First-principles data

Compound & System & Method & Remark & Rh–O distance in the transition state, breaking bond [Å] & Magnitude of the imaginary vibrational wavenumber at the saddle point, slab kept rigid [cm⁻¹] & Bader charge on the adsorbate in the transition state (net) [e] & ZPE(TS) − ZPE(reactant state) [eV] \\
\hline
the reaction Rh(acac)3* → Rh(acac)2* + acac* on Rh(211) precovered with 1.1 acac per nm² & 1.78 nm² cell, acac: acetylacetonate & rev-vdW-DF2 & DFT didn't follow the whole path & 2.03 & 76 & -0.29 & -0.06 \\